{"compound": "KNaMnO2", "space_group": "C2/m", "method": "r2SCAN+U", "net magnetization [Bohr magnetons per atom]": 0.00}
{"compound": "tetragonal ordered ZnGe₀.₅Si₀.₅As₂(100)", "space_group": "I4̄", "method": "r²SCAN", "surface energy γ [J/m²]": 0.84}
{"compound": "trigonal AgBr₆IrK₂", "space_group": "P3̄m1", "method": "r2SCAN+rVV10 with independent particles and HSE06's gap, at 589 nm", "Δn at 589 nm (for hν < direct Eg)": 0.020, "sub-direct-gap refractive index n(589 nm)": 1.99}
{"compound": "trigonal Bi₂Sr₂Te₅", "space_group": "P3̄m1", "method": "r²SCAN", "mass per unit volume [g/cm3]": 6.13, "decomposition energy (negative if stable) [meV/atom]": 36, "cohesive energy [eV/atom]": 3.19}
{"compound": "orthorhombic CaO₃Zn₂", "space_group": "Immm", "method": "r²SCAN", "formation enthalpy [eV/atom]": -2.05}
{"compound": "tetragonal ordered CdGe₀.₅Si₀.₅As₂", "space_group": "I4̄", "method": "r2SCAN+rVV10", "mass per unit volume [g/cm3]": 5.35, "decomposition energy (negative if stable) [meV/atom]": 0, "cohesive energy [eV/atom]": 3.13}
{"compound": "tetragonal Pd₅Se₂Sn", "space_group": "I4/mmm", "method": "r2SCAN+rVV10", "mean atomic volume [Å³/atom]": 18.0}
{"compound": "orthorhombic ordered Hg₀.₂₅Zn₀.₇₅S", "space_group": "Pmn2₁", "method": "r²SCAN", "formation enthalpy [eV/atom]": -0.78}
{"compound": "rhombohedral AgF₆Re", "space_group": "R3̄", "method": "HSE06", "calculated band gap [eV]": 1.66}
{"compound": "EuY2O4", "space_group": "Fd-3m", "method": "HSE06", "calculated min. direct gap [eV]": 2.26, "calculated fundamental gap including spin–orbit effects [eV]": 1.94}
{"compound": "β-AgGaO₂", "method": "r2SCAN+rVV10", "formation enthalpy [eV/atom]": -1.36}
{"compound": "monoclinic CdTe₃Zn₂", "space_group": "Cc", "method": "r2SCAN+rVV10", "κL along a at room temperature (BTE, r2SCAN) [W/(m·K)]": 6.05, "κ_lat,b (300 K, BTE, r2SCAN) [W/(m·K)]": 5.49, "phonon thermal conductivity along the c axis at room temperature from r2SCAN Boltzmann transport calculations [W/(m·K)]": 5.74, "phonon mean free path at 50% cumulative lattice thermal conductivity at room temperature (BTE, r2SCAN) [nm]": 170.4, "isotope-pure κph at room temperature, averaged over directions (BTE, r2SCAN) [W/(m·K)]": 5.87, "four-phonon scattering rate of heat-carrying phonons normalized to their total rate at room temperature (Boltzmann equation, r2SCAN functional) [%]": 18.3}
{"compound": "monoclinic P₂Se₆Sn₂(011)", "space_group": "P2₁/c", "method": "r2SCAN+rVV10", "ionisation energy [eV]": 5.60}
{"compound": "orthorhombic HfN₂Y₂", "space_group": "Immm", "method": "the Boltzmann equation for a metal (r2SCAN, scaled by Ziman's formula, with PBEsol's spin-orbit correction)", "phonon-limited electrical resistivity at 77 K from the Ziman formula [uOhm cm]": 3.14}
{"compound": "orthorhombic BaCuS₃Sc", "space_group": "Cmcm", "method": "r²SCAN", "net magnetization [Bohr magnetons per atom]": 0.00}
{"compound": "trigonal O₆SnSrTe", "space_group": "P312", "method": "an optimally tuned hybrid (PBE-based, with a spin-orbit correction)", "calculated Eg^dir − Eg (optimally tuned hybrid) [eV]": 0.12}